DFT results

r2SCAN+rVV10 gives Hg3CdS4 (space group No. 121) a frequency-pressure slope of the highest phonon mode of 7.4 cm-1/GPa, a mode Grüneisen parameter γ(ω_max) of 1.61, a minimum of −∂ln ω_i/∂ln V over modes with ω_i ≥ 50 cm-1 of 1.2 and a modulus of volume elasticity of 62 GPa.